[r²SCAN+U] monoclinic Li₂NiCr(PO₄)₂ (space group P2₁/m, #11): nearest-neighbour P–O distance = 1.52 Å, nearest-neighbour Ni–O distance = 2.02 Å, nearest-neighbour Cr–O distance = 2.03 Å, nearest-neighbour Li–O distance = 2.09 Å
[r²SCAN+U] Ra2CuPoO6 (space group I4/mmm): nearest-neighbour Cu–O distance = 2.00 Å, nearest-neighbour Po–O distance = 2.02 Å, nearest-neighbour Ra–O distance = 2.90 Å
[r²SCAN] orthorhombic MgPd₁₄Au (space group Amm2, #38): shortest Pd–Pd distance = 2.75 Å, nearest-neighbour Mg–Pd distance = 2.76 Å, nearest-neighbour Pd–Au distance = 2.77 Å
[r²SCAN] orthorhombic TiRhSi (space group Pnma, #62): nearest-neighbour Rh–Si distance = 2.38 Å, nearest-neighbour Ti–Si distance = 2.68 Å